We ran r2SCAN+rVV10 on C on In's site in In3AlAs4 (P-43m) (an ordered alloy) and found that its Bader charge of the C atom (defect charge +1) is -0.82 e and its Bader charge of the C atom (defect charge 0) is -0.71 e.
When interstitial C in wurtzite InN (P63mc) is calculated with r2SCAN, the Bader charge of the C atom (defect charge +4) is 1.56 e.
We ran r2SCAN on C on N's site in Si2ON2 (Cmc21) and found that its Bader charge of the C atom (defect charge +1) is -1.96 e, its Bader charge of the C atom (defect charge 0) is -2.32 e and its Bader charge of the C atom (defect charge -1) is -2.95 e.
We ran r2SCAN+rVV10 on a neutral C atom on N's site in clean GaN(0001)-2×2 with Ga adatoms (1.05 nm² cell) (remark: the polar slab has an unscreened field) and found that its Bader charge of the C atom (in the second atomic layer) is -1.57 e, its Bader charge of the C atom (in the fourth atomic layer) is -1.72 e and its Bader charge of the C atom (in the sixth atomic layer) is -1.69 e.
When a C interstitial defect (C_i) in CaF2 (#225) is calculated with r2SCAN, the Bader charge of the C atom (defect charge +2) is 1.15 e, the Bader charge of the C atom (defect charge +1) is 0.51 e, the Bader charge of the C atom (defect charge 0) is -0.09 e, the Bader charge of the C atom (defect charge -1) is -0.73 e, the Bader charge of the C atom (defect charge -2) is -1.29 e and the Bader charge of the C atom (defect charge -3) is -1.77 e.
We ran r2SCAN on a C interstitial defect (C_i) in rhombohedral AlF3 (remark: the guest may have taken a host atom's site) and found that its Bader charge of the C atom (defect charge +4) is 2.63 e.
We ran r2SCAN+rVV10 on a C substitutional on Cd (C_Cd) in wurtzite CdSe (remark: this charge state isn't settled) and found that its Bader charge of the C atom (defect charge +2) is -0.39 e and its Bader charge of the C atom (defect charge 0) is -0.15 e.
We ran r2SCAN on a C substitutional on Hf (C_Hf) in ordered Hf0.5Zr0.5O2 (#4) (ordered alloy) and found that its Bader charge of the C atom (defect charge +4) is 2.32 e, its Bader charge of the C atom (defect charge +3) is 2.33 e, its Bader charge of the C atom (defect charge 0) is 2.33 e, its Bader charge of the C atom (defect charge -2) is 1.20 e, its Bader charge of the C atom (defect charge -3) is 0.68 e and its Bader charge of the C atom (defect charge -4) is 0.27 e.
When interstitial C in FeSi-type RuSi (P213) is calculated with r2SCAN, the Bader charge of the C atom (defect charge +2) is -1.80 e and the Bader charge of the C atom (defect charge 0) is -1.95 e.
We ran r2SCAN on a C substitutional on Ti (C_Ti) in rutile TiO2 (#136) and found that its Bader charge of the C atom (defect charge +4) is 2.35 e and its Bader charge of the C atom (defect charge 0) is 2.36 e.
When interstitial C in a stack of amorphous HfO2 between TiN(001) electrodes with 5.2 more O per nm² (in the electrode's outer plane at interface 1, 8.6×10¹³ per cm²) is calculated with LAK (remark: one site in one model; includes another atom's leaving its site), the Bader charge of the C atom is -0.49 e.
We ran r2SCAN on a C substitutional on Y (C_Y) in cubic Y2O3 (Wyckoff 24d, CN = 6 (O), d_avg = 2.28 Å) and found that its Bader charge of the C atom (defect charge +1) is 2.31 e, its Bader charge of the C atom (defect charge -1) is 1.11 e, its Bader charge of the C atom (defect charge -2) is 0.46 e and its Bader charge of the C atom (defect charge -3) is -0.16 e.